DFT results

When Hg₅As₂I₄ [P2₁] is calculated with r2SCAN+rVV10, the electron effective mass for density of states calculations is 0.12 m_e, the minimum directional electron effective mass is 0.12 m_e, the electron effective mass in the heaviest direction is 0.13 m_e, the energy separation to the next conduction band at the CBM is 1.64 eV, the density of states effective mass of holes mdh is 3.71 m_e and the effective hole mass mh* along the direction of smallest mass is 1.69 m_e.